DFT results

In6Te3SeS2, 2D sheet by PBEsol -> mixing energy relative to isostructural In2TeSe and In2TeS sheets -0.996 meV per atom